Computed values

[r2SCAN+rVV10] SiMe3(NHSiMe3) adsorbed on bare In0.5Ga0.5As(110), molecular adsorption, coverage 0.51 nm⁻² (remark: the alloy is an ordered stand-in): shortest N-In bond length between adsorbate and surface = 2.48 Å, largest Δr(Si–N) upon adsorption = 0.082 Å, largest Δr(N–H) upon adsorption = 0.016 Å
[r2SCAN+rVV10] Ta(NtBu)(NEt2)3 adsorbed on fluorinated bixbyite In2O3(111), with 3.4 bridging F per nm², molecular adsorption, coverage 0.56 nm⁻² (remark: a bond of the surface opens): shortest N-In bond length between adsorbate and surface = 2.31 Å, shortest Ta-F bond length between adsorbate and surface = 2.16 Å, largest Δr(Ta–N) upon adsorption = 0.231 Å, largest Δr(C–N) upon adsorption = 0.035 Å, largest Δr(C–H) upon adsorption = -0.015 Å